Calculated properties

- ordered In0.75Ga0.25N (P3m1), +1% isotropic strain within the (0001) plane: PET-OMat-S (machine-learned potential) total energy per atom referenced to zero strain 2.291 meV atom⁻¹, average in-plane normal stress (+ tensile, − compressive) 2.422 GPa